PBEsol gives manganese monoselenide (MnSe) (P63/mmc, No. 194) (+2.4% equibiaxial strain in (11-20)) (remark: not the ground state) an out-of-plane strain normal to (11-20) of -1.576 %.